| Crystal | Space group | System | Functional | Remark | Result |
|---|---|---|---|---|---|
| NbIrTiAl | F-43m | - | PBEsol+DMFT | not the ground state | highest long-lived on-site d-electron moment in the paramagnetic (PM) phase 1.091 Bohr magnetons; highest instantaneous on-site magnetic moment of the d electrons 1.893 Bohr magnetons; quasiparticle mass enhancement 1.884 |
| CoAl5 | I4/mcm | - | PBEsol+DMFT | - | highest long-lived on-site d-electron moment in the paramagnetic (PM) phase 0.026 Bohr magnetons; highest instantaneous on-site magnetic moment of the d electrons 1.321 Bohr magnetons; quasiparticle mass enhancement 1.062 |
| hexagonal Mn3Ge | - | +2.4% isotropic strain within the (11-20) plane | PBEsol+DMFT | - | highest long-lived on-site d-electron moment in the paramagnetic (PM) phase 3.312 Bohr magnetons; highest instantaneous on-site magnetic moment of the d electrons 3.526 Bohr magnetons |
| TiRh2In | P4/mmm | - | PBEsol+DMFT | - | highest long-lived on-site d-electron moment in the paramagnetic (PM) phase 0.106 Bohr magnetons; highest instantaneous on-site magnetic moment of the d electrons 1.524 Bohr magnetons; quasiparticle mass enhancement 1.143 |
| VNb | Imma | - | PBEsol+DMFT | - | highest long-lived on-site d-electron moment in the paramagnetic (PM) phase 0.477 Bohr magnetons; highest instantaneous on-site magnetic moment of the d electrons 1.959 Bohr magnetons; quasiparticle mass enhancement 1.330 |
| RhPd | R-3m | - | PBEsol+DMFT | - | highest long-lived on-site d-electron moment in the paramagnetic (PM) phase 0.216 Bohr magnetons; highest instantaneous on-site magnetic moment of the d electrons 1.319 Bohr magnetons; quasiparticle mass enhancement 1.273 |
| TiSnPtS6 | P3m1 | - | PBEsol+DMFT | - | highest long-lived on-site d-electron moment in the paramagnetic (PM) phase 0.000 Bohr magnetons; highest instantaneous on-site magnetic moment of the d electrons 1.425 Bohr magnetons |
| BaRhAsO6 | P312 | at the lattice parameters of BaRhSbO6 | PBEsol+DMFT | - | highest long-lived on-site d-electron moment in the paramagnetic (PM) phase 1.308 Bohr magnetons; highest instantaneous on-site magnetic moment of the d electrons 1.833 Bohr magnetons |
| VRuPt2 | P4/mmm | at the lattice parameters of VFePt2 | PBEsol+DMFT | - | highest long-lived on-site d-electron moment in the paramagnetic (PM) phase 0.471 Bohr magnetons; highest instantaneous on-site magnetic moment of the d electrons 1.909 Bohr magnetons; quasiparticle mass enhancement 1.311 |
| TaW2MoSi8 | Cmmm | - | PBEsol+DMFT | doubtful: differences from other cells or methods may come from unequal k-meshes, smearings or other settings | highest long-lived on-site d-electron moment in the paramagnetic (PM) phase 0.044 Bohr magnetons; highest instantaneous on-site magnetic moment of the d electrons 1.679 Bohr magnetons; quasiparticle mass enhancement 1.022 |
| MnRhF6 | R-3 | - | PBEsol+DMFT | not the ground state | highest long-lived on-site d-electron moment in the paramagnetic (PM) phase 3.885 Bohr magnetons; highest instantaneous on-site magnetic moment of the d electrons 3.933 Bohr magnetons |
| D03 Fe3Ge | - | +3% isotropic strain within the (110) plane | PBEsol+DMFT | - | highest long-lived on-site d-electron moment in the paramagnetic (PM) phase 2.419 Bohr magnetons; highest instantaneous on-site magnetic moment of the d electrons 2.660 Bohr magnetons |
| PtNi3Ge2 | P4mm | - | PBEsol+DMFT | - | highest long-lived on-site d-electron moment in the paramagnetic (PM) phase 0.037 Bohr magnetons; highest instantaneous on-site magnetic moment of the d electrons 0.982 Bohr magnetons; quasiparticle mass enhancement 1.212 |
| ZrCoZn | Cmcm | - | PBEsol+DMFT | - | highest long-lived on-site d-electron moment in the paramagnetic (PM) phase 0.098 Bohr magnetons; highest instantaneous on-site magnetic moment of the d electrons 1.409 Bohr magnetons; quasiparticle mass enhancement 1.173 |
| Ta2MnFeRu4 | I4/mmm | - | PBEsol+DMFT | - | highest long-lived on-site d-electron moment in the paramagnetic (PM) phase 3.512 Bohr magnetons; highest instantaneous on-site magnetic moment of the d electrons 3.698 Bohr magnetons |
| TiSi2C3 | P3m1 | - | PBEsol+DMFT | - | highest long-lived on-site d-electron moment in the paramagnetic (PM) phase 0.023 Bohr magnetons; highest instantaneous on-site magnetic moment of the d electrons 1.464 Bohr magnetons |